DFT results

When titanium orthosilicate (space group #119) is calculated with AM05, the elastic tensor component C33 is 294.9 GPa, the elastic tensor component C44 is 82.08 GPa, the Poisson's ratio (Voigt–Reuss–Hill average) is 0.309, the longitudinal wave velocity of the polycrystalline aggregate is 9.311 km s⁻¹, the polycrystalline shear wave velocity is 4.892 km s⁻¹ and the Debye temperature (elastic) is 753.2 K.
We ran PBEsol on SrAuO2 (space group P4/mmm) and found that its elastic tensor component C33 is 131.2 GPa, its elastic tensor component C44 is 25.79 GPa, its Poisson's ratio (Voigt–Reuss–Hill average) is 0.309, its longitudinal wave velocity of the polycrystalline aggregate is 4.480 km s⁻¹, its polycrystalline shear wave velocity is 2.357 km s⁻¹ and its Debye temperature (elastic) is 319.3 K.